| Crystal | Symmetry | Theory | Result |
|---|---|---|---|
| Ta3PdCu | I4mm, #107 | r2SCAN | states at the Fermi level per eV per atom of its element (Ta 5d) 0.64; states at the Fermi level per eV per atom of its element (Pd 4d) 0.19; states at the Fermi level per eV per atom of its element (Cu 3d) 0.10 |
| Nb3Ru4Zn | I4/mmm, #139 | r2SCAN | states at the Fermi level per eV per atom of its element (Nb 4d) 0.64; states at the Fermi level per eV per atom of its element (Ru 4d) 0.32; states at the Fermi level per eV per atom of its element (Zn 3d) 0.005 |